1. Sc5Bi4Se, (001) film, about 15 Å thick (on the ordered crystal's own axes), with As for the outermost Bi: optPBE-vdW electron work function 3.8 eV
2. SrScPt2Zn [I-4m2], (100) face, t_film = 6.3 Å: HSE electron work function 3.5 eV
3. Sc5In2Al [I4/mmm], (100) face, t_film = 11.1 Å: LDA electron work function 3.1 eV
4. ZrPd2In, (110) film, about 7 Å thick, with Pb for the outermost In: GGA-PBEsol electron work function 4.1 eV